We ran r2SCAN+rVV10 on the Ga2CaO4(011) surface [P2_1] and found that its E_surf is 1.25 J/m2.
We ran r2SCAN+rVV10 on the (4-3-11) surface of Al4B6O15 [R3] and found that its E_surf is 1.47 J/m2.
We ran r²SCAN on the CrV2Ti(011) surface [Immm] and found that its E_surf is 2.27 J/m2.
We ran r2SCAN+rVV10 on the CrO5P(001) surface [Pnma] and found that its E_surf is 0.80 J/m2.